First-principles data

Compound	Space group	Case	Theory	Result
Ca2SiS4	Pnma	Cl on S's site, site 8d at 0.17 0.54 0.27	r²SCAN with HSE06 band edges	emission width at 300 K (hole capture at charge 0) 0.65 eV
anatase titanium dioxide	-	F at the O position neighboring N at the O position	DFT-r2SCAN	lowest energy found relative to the nearest pair (charge 0, 3.73 Å apart) 0.07 eV; lowest energy found relative to the nearest pair (charge 0, 3.78 Å apart) -0.06 eV; lowest energy found relative to the nearest pair (charge 0, 3.97 Å apart) -0.08 eV; lowest energy found relative to the nearest pair (charge 0, 4.51 Å apart) 0.09 eV